Calculated properties

shorted capacitor of wurtzite Al0.67Sc0.33N (0001) on Ti-ended TiN(111) and under W(110), 8 cation planes thick, ordered alloy with zigzag chains of the rarer cation, rock-salt TiN and bcc W strained to fit the film, abrupt single-domain model, polarized away from the top interface, at the interface that the polarization points away from by r2SCAN+rVV10 (remark: not checked against measurements; the bottom electrode is strained by up to 5.6%) -> interfacial Sc–W contact density (Sc in the film, W in the electrode) 15.7 per nm², shortest distance from a film scandium atom to an electrode tungsten atom 2.70 angstrom, mean contact distance d(Sc_film–W_electrode) 3.31 angstrom